Computed values

Compound	Symmetry	Theory	Remark	Minimum direct energy gap less the fundamental gap with the dielectric-dependent hybrid DD-r²SCANH [eV]
orthorhombic Ba3Lu2O6 (barium lutetium oxide)	Cmce, #64	DD-r2SCANH with spin-orbit coupling	-	0.00
Pb2OSe	P21/m	DD-r2SCANH with spin-orbit coupling	-	0.00
NdBr2Cl	Pm	DD-r2SCANH	4f levels left out	0.00
Zn3BeTe4	P-43m	DD-r2SCANH with spin-orbit coupling	-	0.02
tetragonal MgHgZn2S4 (magnesium mercury zinc sulfide)	I-42m, #121	DD-r2SCANH with spin-orbit coupling	-	0.00
Sr2GaNbO6	I4/m	DD-r2SCANH with spin-orbit coupling	-	0.00
Na2SO4	Fd-3m	DD-r2SCANH	-	0.00
delta-GaSe	P63mc, #186	DD-r2SCANH with spin-orbit coupling	-	0.00
rooseveltite (BiAsO4)	-	DD-r2SCANH with spin-orbit coupling	-	0.10
rhombohedral ZnSmPO	R-3m, #166	DD-r2SCANH	4f levels left out	0.16
orthorhombic PrAsTe	Pnma, #62	DD-r2SCANH	4f levels left out	0.02
monoclinic Hf3SnO8 (hafnium tin oxide)	P2, #3	DD-r2SCANH with spin-orbit coupling	-	0.11
CaSi6N8	Imm2	DD-r2SCANH	-	0.40
Be2Ge2AsP3	C2	DD-r2SCANH with spin-orbit coupling	-	0.40
rhombohedral Cu3ScSe3 (copper scandium selenide)	R-3, #148	DD-r2SCANH with spin-orbit coupling	-	0.11
triclinic Sr14Nb6O29 (strontium niobium oxide)	P1, #1	DD-r2SCANH with spin-orbit coupling	-	0.06